tetragonal K₂ZrMoS₆ (P4/mmm), pressure: 6 GPa by SCAN => electronic DOS in a window of about ±0.2 eV centered on the Fermi energy 0.376 states/eV per atom
Rh2ZnGe3 (Fmm2), on the lattice of Rh2CdGe3 by DFT-PBE => ⟨dNN⟩ 2.653 angstrom, average distance from the Zn site to its 15 nearest neighbors 3.086 angstrom